Calculated properties

At the rVV10 level, CrAsS4 (C2/m) shows a formation enthalpy of -0.38 eV per atom. At the r2SCAN+rVV10 level, Co2NiCuAl4 (Amm2) shows an electronic density of states near the Fermi level (within about 0.4 eV) of 0.462 states/eV per atom. At the SevenNet-0 (machine-learned potential) level, Ga3AlAs3Sb (11-20) (R3m) (slab thickness = 8.2 Å) shows a specific surface energy of 0.47 J/m². At the r2SCAN meta-GGA level, ScZr4Cu (101) (P4/mmm) (slab thickness = 12.3 Å) shows an electron work function of 3.31 eV. According to r2SCAN meta-GGA, Zn substituting for Ir in IrGe4 (P3121) (1 in 6) has a unit cell dimension a of 6.247 Å, a c lattice constant of 7.869 Å, a mean dopant-site bond length (CN = 8) of 2.671 Å and a relative change in volume per atom of 1.252 %. According to SG4, CsHg2GaSe4 (001) (I222) (slab thickness = 13.7 Å) has a CBM depth below vacuum of 3.77 eV. At the DFT (PBEsol) level, a substitutional H impurity at the O site (site 3 of 5) in B-Gd2O3 (substituted fraction x = 1/18) shows a total spin moment ms of the cell of 83 μB and a maximum site-projected spin moment of 6.830 μB. According to r2SCAN meta-GGA, a substitutional Ge impurity at the Si site in Y2Pd5Si2 (P4/mmm) (substituted fraction x = 1/8) has an electronic density of states near the Fermi level (within about 0.4 eV) of 0.326 states/eV per atom.